Calculated properties

B11 ZrAg
functional: r2SCAN
unit cell dimension a: 3.484 Å
c-axis length: 6.590 Å
experimental value: a = 3.47 Å (TiCu type (B11))